Calculated properties

Ba2Cu2HfS2Se3 (C2/m) by SOGGA -> energy of mixing from Ba2Cu2HfS5 and Ba2Cu2HfSe5 in the C2/m structure 5.669 meV/atom